## V_O near the a-HfO2/1L-WSe2 interface, 3-coordinated site (all Hf) in amorphous HfO2, 1.5 Å away from interface 2
TASK results
remark: one site in one model; one charge is only metastable; a nearby site is lower; a lower state of another sort isn't counted; a lower structure may be missing; the same calculation in HSE06 missed its lab check
Et − EV (+2/+1, ML WSe2): 2.04 eV